Q: What does DFT-r2SCAN give for a dilute Ni solute in Ti3Sb (Pm-3n) (remark: it replaces Sb)?
A: The E_sol at the solubility limit is 0.72 eV and the solute relaxation volume is -12.2 Å³ per solute atom.

Q: What does DFT-r2SCAN give for dilute substitutional B on the O site in Sr2IrO4 (I41/acd)?
A: The E_sol at the solubility limit is 6.22 eV and the solute relaxation volume is 5.4 Å³ per solute atom.

Q: What does DFT-r2SCAN give for the dilute limit of Pt doping in Cr6CN2 (P-31m) (remark: it replaces Cr)?
A: The E_sol at the solubility limit is 2.27 eV and the solute relaxation volume is 5.7 Å³ per solute atom.

Task: estimate the DFT-r2SCAN result for the dilute limit of Ta doping in Ti2Ge3Si (C2221) (remark: it replaces Ti).
Answer: E_sol at the solubility limit 0.00 eV and solute relaxation volume 0.5 Å³ per solute atom

Task: estimate the DFT-r2SCAN result for a dilute As solute in beta1-Cu3Al (Fm-3m) (remark: it replaces Al).
Answer: E_sol at the solubility limit 1.29 eV and solute relaxation volume 3.4 Å³ per solute atom

Task: estimate the DFT-r2SCAN result for a dilute Ta solute in δ-AuSn (P63/mmc) (remark: it replaces Au).
Answer: E_sol at the solubility limit 1.32 eV and solute relaxation volume -0.8 Å³ per solute atom

Task: estimate the DFT-r2SCAN result for dilute substitutional Nb on the Sc site in rock salt ScS (Fm-3m).
Answer: E_sol at the solubility limit 1.81 eV and solute relaxation volume -2.1 Å³ per solute atom

Q: What does DFT-r2SCAN give for the dilute limit of W doping in fluorite-type CoSi2 (Fm-3m) (remark: it replaces Si)?
A: The E_sol at the solubility limit is 1.19 eV and the solute relaxation volume is 6.4 Å³ per solute atom.

Task: estimate the DFT-r2SCAN result for the dilute limit of Sn doping in Ru3IrO8 (Immm) (remark: it replaces Ru).
Answer: E_sol at the solubility limit 0.67 eV and solute relaxation volume 5.8 Å³ per solute atom

Task: estimate the DFT-r2SCAN result for the dilute limit of Ru doping in fct FePt (remark: it replaces Fe).
Answer: E_sol at the solubility limit 0.42 eV, solute relaxation volume 2.5 Å³ per solute atom and magnetic moment m of the solute 1.3 μB

Task: estimate the DFT-r2SCAN result for a dilute Sn solute in YMg2Cu9 (P63/mmc) (remark: it replaces Mg).
Answer: E_sol at the solubility limit 0.50 eV and solute relaxation volume 1.1 Å³ per solute atom

Q: What does DFT-r2SCAN give for a dilute Ga solute in Fe3Ge (Pm-3m) (remark: it replaces Ge)?
A: The E_sol at the solubility limit is -0.01 eV, the solute relaxation volume is -1.1 Å³ per solute atom and the magnetic moment m of the solute is -0.2 μB.

Q: What does DFT-r2SCAN give for the dilute limit of Y doping in B2 TiRe (remark: it replaces Re)?
A: The E_sol at the solubility limit is 2.17 eV, the solute relaxation volume is 11.1 Å³ per solute atom and the strongest impurity–vacancy binding energy (vacancy on a neighbouring site) is 0.22 eV.

Q: What does DFT-r2SCAN give for the dilute limit of Hf doping in hexagonal YSi2 (remark: it replaces Y)?
A: The E_sol at the solubility limit is 1.31 eV and the solute relaxation volume is -9.0 Å³ per solute atom.

Q: What does DFT-r2SCAN give for the dilute limit of Si doping in kotulskite (PdTe) (P63/mmc) (remark: it replaces Te)?
A: The E_sol at the solubility limit is 0.74 eV and the solute relaxation volume is -8.7 Å³ per solute atom.

Task: estimate the DFT-r2SCAN result for a dilute Si solute in rock-salt VN (Fm-3m) (remark: it replaces V).
Answer: E_sol at the solubility limit 1.35 eV and solute relaxation volume -2.0 Å³ per solute atom